{"compound": "Cl-for-N substitution in the TiN(001)/a-HfO2/TiN(001) stack", "system": "electrode plane in contact with the oxide, interface 1, first shell of 5 Ti, defect coverage 8.6×10¹³ cm⁻²", "method": "GGA-PBEsol", "remark": "one site in one model; not checked against measurements", "E_form (EF = electrode Fermi level, μ referenced to molecular Cl2 and N2) [eV]": 1.33}